DFT results

Ca3Cu2Al7 in R-3m by r2SCAN meta-GGA → ΔHf -0.4 eV per atom
LiCaBi2 in Fm-3m by r2SCAN meta-GGA → ΔHf -0.6 eV per atom